First-principles data

We ran PBE on a (010) film of CoFe (about 10 Å thick ({110} on the underlying cubic axes)) and found that its work function φ is 4.78 eV.